r2SCAN on r2SCAN+rVV10 geometries gives a free-standing (100) film of 6 cation layers cut from monoclinic (P21/c) ZrO2 (with 1 × (O replaced by NH) on each face per 28 Å² cell) (remark: not checked against measurements; sensitive to the arrangement of H) a vacuum-level difference ΔE_vac between the two sides (absolute value) of 0.00 eV. LDA on r2SCAN+rVV10 geometries gives a free-standing (211) film of 5 cation layers cut from antipolar orthorhombic (Pbca) HfO2 (indexed on a 10.0 × 5.2 × 5.0 Å cell, with 4 H2O taken up on each face per 89 Å² cell) (remark: not checked against measurements; sensitive to the arrangement of H) a vacuum-level difference ΔE_vac between the two sides (absolute value) of 0.20 eV. LDA on r2SCAN+rVV10 geometries gives an unsupported 6-cation-layer (010) slab cleaved from ferroelectric o-Hf0.5Zr0.5O2 (Pca21) (spontaneous polarization along c, Hf/Zr/Hf/Zr plane sequence, top and bottom surfaces each with 2 NH3 added per 27 Å²) (remark: not checked against measurements; sensitive to the arrangement of H) a vacuum-level difference ΔE_vac between the two sides (absolute value) of 0.00 eV.